r2SCAN meta-GGA gives a (110)-oriented surface of cubic Ru₂VGe (ruthenium vanadium germanide) (#225) a surface energy of 1.95 J/m². r2SCAN meta-GGA gives tetragonal Co₅Zn₂GaSi₂ (cobalt zinc gallium silicide) (#99) a volume of 11.1 Å³ per atom. HSE06 hybrid DFT gives TiSnO4 (Cmmm) a net moment of 0.00 μB per atom. r2SCAN meta-GGA gives monoclinic La₆N₅F (#12) a density of 6.92 g/cm³, an energy above competing phases of -32 meV/atom, a cohesive energy of 5.87 eV/atom and a states at Fermi level of 0.25 per eV per atom. r2SCAN meta-GGA gives trigonal NiIr₂O₆ (nickel iridium oxide) (#150) a density of 10.00 g/cm³, an energy above competing phases of 61 meV/atom, a cohesive energy of 4.92 eV/atom and a states at Fermi level of 0.43 per eV per atom. HSE06 hybrid DFT gives orthorhombic Ac₂HfSe₅ (actinium hafnium selenide) (#62) a computed least direct gap of 1.73 eV and a computed band gap with spin-orbit coupling of 1.60 eV. HSE06 hybrid DFT predicts that NaYMnO4 (Pbcm) has a computed band gap of 1.86 eV. HSE06+D3 gives monoclinic TlBi₄In₆GaS₁₈ (#6) a computed band gap of 2.28 eV. r²SCAN+rVV10 gives PbCd2S3 (Pmn21) a volume of 26.1 Å³ per atom. the study of adsorption in HSE06 (starting from r²SCAN+rVV10's structures) gives a (011)-oriented surface of orthorhombic CsCuHfSe₃ (cesium copper hafnium selenide) (#63) (slab: large) an adsorption energy of CO by HSE06 of -0.74 eV. r2SCAN meta-GGA predicts that a (111)-oriented surface of triclinic Co₂ZnGa₄Ge (cobalt zinc gallium germanide) (#2) (remark: on the CoGa2 side of (111), next to Co) has a barrier to splitting adsorbed H2 in r2SCAN of 0.09 eV and an energy of H2's fragments side by side in r2SCAN of -0.51 eV. HSE06 hybrid DFT gives trigonal RbYHf₂O₆ (rubidium yttrium hafnium oxide) (#162) a computed least direct gap of 6.33 eV. Experiment gives Tl2O3 (Ia-3) a density of 10.2 g/cm³. Experiment gives Tl2O3 (avicennite, Ia-3) a band gap of 1.6 eV. HSE06 hybrid DFT gives avicennite (Tl₂O₃) (without spin polarization) a computed least direct gap of 0.29 eV and a density of 10.36 g/cm³. r2SCAN meta-GGA predicts that orthorhombic Cu₃OCl₂ (#44) has a density of 4.71 g/cm³, an energy above competing phases of 73 meV/atom, a cohesive energy of 3.44 eV/atom and a states at Fermi level of 0.21 per eV per atom. r²SCAN+rVV10 predicts that cubic LiLa₃N (lithium lanthanum nitride) (#221) has a volume of 27.2 Å³ per atom. Experimentally, NiAl3 (Pnma) has a formation enthalpy of -150.6 kJ/mol. r2SCAN meta-GGA gives orthorhombic intermetallic NiAl₃ (#63) an energy of formation of -0.36 eV per atom. r2SCAN meta-GGA gives the (112) surface of YMn2B2C (I4/mmm) a work function of 3.90 eV. r2SCAN meta-GGA predicts that trigonal intermetallic Mg₂Al₇ (#162) has a shear modulus of 32 GPa and a Young's modulus of 84 GPa. r2SCAN meta-GGA gives a (111)-oriented surface of cubic Ta₃Ga₂N (tantalum gallium nitride) (#213) a surface energy of 1.99 J/m². r2SCAN meta-GGA predicts that cubic Na₃SeF (#221) has an energy of formation of -1.92 eV per atom. r2SCAN meta-GGA gives rhombohedral Os₃IrAlSi₃ (osmium iridium aluminum silicide) (#166) a computed band gap of 0.00 eV. Experiment gives Sn (I41/amd) a cohesive energy of 3.12 eV per atom (sublimation energy). Experiment gives Sn (white tin, I41/amd) a density of 7.3 g/cm³ (293 K). r²SCAN+rVV10 predicts that tetragonal Sn (#139) has a density of 6.50 g/cm³, an energy above competing phases of 120 meV/atom, a cohesive energy of 3.35 eV/atom and a states at Fermi level of 0.48 per eV per atom. r2SCAN meta-GGA predicts that a (101̄1)-oriented surface of hexagonal LiCa₂Si₃ (lithium calcium silicide) (#191) (remark: on (10−11), N next to Ca, H to Ca and Si) has an energy of NH3's fragments side by side in r2SCAN of -1.90 eV. r²SCAN+rVV10 gives monoclinic MoSb₁₁As₁₂Te₃₆ (#6) a volume of 31.2 Å³ per atom.